According to r²SCAN, of the electrons alone, Li2SrNF (No. 63) has a double refraction of 0.166 and a refractive index of 2.066.
At the r²SCAN, of the electrons alone level, LiAlF4 (lithium aluminum fluoride) (No. 14) shows a double refraction of 0.010 and a refractive index of 1.405.
According to r²SCAN, of the electrons alone, at long wavelengths, Na2SiAs2 (No. 72) has a double refraction of 0.565 and a refractive index of 2.649.
According to r²SCAN, of the electrons alone, at long wavelengths, skutterudite Sn3Ir2Te3 has a double refraction of 0.005 and a refractive index of 4.007.